* VNbO<sub>5</sub> (Pnma, No. 62): HSE computed electronic band gap 3.34 eV
* In<sub>2</sub>Al<sub>2</sub>N<sub>2</sub>PAs (Pmm2, No. 25), +2% equibiaxial strain in (100), other strain components zero: r²SCAN computed electronic band gap 0.00 eV